formula, symmetry, theory, cell volume per atom [Å3/atom]
Ru2AlSn, P4/mmm, DFT-PBEsol, 14.7